Simulation summary

crystal & symmetry & case & theory & remark & result & lab value \\
\hline
Ca2TeSe & P4/mmm, No. 123 & - & r²SCAN & - & mass density 4.373 g cm⁻³; ⟨dNN⟩ 3.282 angstrom; unit-cell parameter a 5.354 angstrom; length of lattice vector c 3.798 angstrom; ⟨d⟩ from the Ca site to its 8 NNs 3.282 angstrom & - \\
BiNa2Rb & Pmmn, No. 59 & - & GGA-PBEsol & - & lowest zone-center optical phonon frequency (negative if imaginary) 39.12 cm-1 & - \\
fcc Ar & - & - & HLE16 & - & computed E_gap 11.31 eV & band gap 14.2 eV (fcc) \\
Co6Zn3Al2Ga & Cmmm & on the lattice of Ir6Zn3Al2Ga & GGA-PBEsol & - & DOS near EF (about ±0.4 eV) 1.267 states/eV per atom & - \\
PtSnNbSe6 & R3, No. 146 & - & r²SCAN+rVV10 & - & formation energy from the elements -0.53 eV per atom & - \\
ZnCu2AgSc4 & R-3m, No. 166 & - & r²SCAN & - & unit-cell parameter a 4.675 angstrom; length of lattice vector c 22.95 angstrom; mass density 5.505 g cm⁻³; ⟨dNN⟩ 2.819 angstrom & - \\
CsSiH & P21/m, No. 11 & - & GGA-PBEsol & doubtful & static k value 10.8 & - \\
CoGdC2 & Cc, No. 9 & - & r²SCAN & - & polycrystalline longitudinal elastic wave velocity vl 6.068 km/s; aggregate shear-wave velocity VS 3.350 km/s; ΘD (elastic) 482.3 K & - \\